MgB2GeO6 [R-3], +1.5% shear strain between [1-100] and [0001] by r2SCAN → hole eff. mass (directional harmonic avg.) 1.512 m_0, energy difference ΔE with respect to the unstrained lattice 0.458 meV atom⁻¹, σ$_{shear}$ 1.176 GPa
C2H8N4O3 [P21/c], at 2 GPa by vdW-DF-C09 (remark: doubtful) → hole eff. mass (directional harmonic avg.) 3.140 m_0
Bi2 Cu1 Li1 O2 S2 [P$\bar{4}$m2, no. 115] by WC (remark: doubtful) → hole eff. mass (directional harmonic avg.) 0.913 m_0
C$_6$H$_8$O$_4$ [P$\bar{1}$, no. 2] by r2SCAN+D3(BJ) → hole eff. mass (directional harmonic avg.) 3.742 m_0
zincblende BeTe, (111) plane strained biaxially by +1.6% by HLE17 → hole eff. mass (directional harmonic avg.) 0.361 m_0
C$_4$H$_9$PO$_4$S [Pc, no. 7], +2% strain applied along the [001] axis by r2SCAN+D3(BJ) → hole eff. mass (directional harmonic avg.) 1.836 m_0, energy difference ΔE with respect to the unstrained lattice 0.165 meV atom⁻¹, σ$_{uniaxial}$ (tensile > 0) 0.272 GPa
thallium copper selenide (TlCuSe) [P6$_3$/mmc, no. 194] by TASK → hole eff. mass (directional harmonic avg.) 0.321 m_0
cesium gold hydride (Cs$_4$AuH$_3$) [Fmmm, no. 69], Fmm2 configuration by PBEsol (remark: doubtful) → hole eff. mass (directional harmonic avg.) 0.721 m_0